1. Be₂SeTe (I4̄2d): DD-PBE0 calculated widest gap near the Fermi level 3.092 eV, calculated gap between filled and empty levels 3.092 eV
2. RuPt₂ (I4/mmm), (001) slab, 11.7 Å thick layer: PBEsol+DMFT calculated band gap 0.00 eV
3. V₃C (Pnma), (010) slab, 9.8 Å thick layer: DFT (LDA) density of states within about 0.2 eV of the Fermi level 1.065 states/eV per atom
4. Hf₂Zr₂C₃ (P1̄), neutral Zr vacancy (VZr), 28-site supercell, all Δμ = 0 relative to the elemental phases: DFT (LDA) (remark: doubtful: it includes the strain energy of another functional's geometry) defect formation energy 6.23 eV
5. Na₂HfI₆ (R3̄), 2D form, 1 layer thick: r²SCAN+D3(BJ) cleavage energy 0.18 J/m²
6. HfMo2Ga2 (P4/mbm), (100) surface, 10.3 Å film: DFT-HSE06 (remark: doubtful: it includes the strain energy of another functional's geometry) surface energy 2.81 J/m²
7. LiZrNiIn (F4̄3m), neutral Zr vacancy (VZr), 32-site supercell, all Δμ = 0 relative to the elemental phases: SOGGA defect formation energy 2.16 eV
8. Y₃Sc₂InN₆ (C2/m), (100) slab, 15.0 Å thick layer: DFT-PBEsol surface energy 2.50 J/m²
9. TaWN₂ (P3m1), (112̄0) slab, 6.0 Å thick layer: DFT-PBEsol (remark: doubtful: the cells may differ in a second way, such as a distortion that only some of them made, so their differences needn't come from the stated change) calculated band gap 0.00 eV
10. LaYTa₂O₈ (C2): MS2 (remark: doubtful: it includes the strain energy of another functional's geometry) energy of formation -3.40 eV per atom
11. indium(III) phosphide (InP) (P4₂/mnm), (001) slab, 10.4 Å thick layer: DFT-HSE06 calculated smallest direct gap 1.426 eV [observed: bulk InP (zincblende, F-43m): band gap = 1.42 eV (0 K)]
12. Ta2VRu5 (Pbam): optB88-vdW density of states within about 0.4 eV of the Fermi level 0.567 states/eV per atom
13. CoCrFeO4 (Imma): DFT-PBEsol (remark: not the ground state) density of states within about 0.4 eV of the Fermi level 0.614 states/eV per atom, spin polarisation near the Fermi level -41.06 %, largest spin moment on one atom 3.309 μB
14. L12 Ni₃Fe (Pm3̄m): PBEsol+SOC density of states within about 0.4 eV of the Fermi level 0.910 states/eV per atom, largest spin moment on one atom 2.862 μB, largest orbital moment on one atom, in size 0.055 μB [observed: ordered moment = 2.97 μB (Cu3Au type (L1_2), for Fe, 298 K, neutron diffraction and magnetization)]
15. SrAgZn₂In (C2), substitutional Pd impurity at the Ag site (PdAg), 1-in-5 replacement: DFT-HSE06 substitution energy -1.03 eV
16. PbAl₂ZrO₆ (P3̄m1), (101̄0) slab, 6.0 Å thick layer: vdW-DF3-opt2 (remark: doubtful: it includes the strain energy of another functional's geometry) surface energy 0.48 J/m²
17. RuCuGa₂ (P4/mmm): DFT-PBEsol energy of formation -0.23 eV per atom
18. Au2InSn3 (P-6m2), Zn substituting for Au (next to 1 Au, 1 In and 6 Sn), 1 in 12: DFT-PBEsol density of states within about 0.4 eV of the Fermi level 0.433 states/eV per atom
19. MgSc₄C₂S (P6̄m2), (112̄0) slab, 6.7 Å thick layer: DFT-r2SCAN density of states within about 0.2 eV of the Fermi level 0.406 states/eV per atom
20. Ag4Zn2Ga5 (C2/m), (110) surface, 8.7 Å film: MS-PBEl (remark: doubtful: it includes the strain energy of another functional's geometry) surface energy 0.65 J/m²
21. La₃YO₆ (R3̄): r²SCAN0 calculated widest gap near the Fermi level 6.368 eV, calculated gap between filled and empty levels 6.368 eV
22. Pd₂CuAl (I4/mmm), (100) slab, 12.0 Å thick layer: rev-vdW-DF2 work function 4.86 eV
23. CsKPt2O4 (Pm), Ba substituting for Cs, 1 in 4: BEEF-vdW density of states within about 0.4 eV of the Fermi level 0.534 states/eV per atom
24. CaYPd₆ (P4/mmm), neutral Y vacancy (VY), supercell size: 32 atoms: DFT-r2SCAN density of states within about 0.4 eV of the Fermi level 0.730 states/eV per atom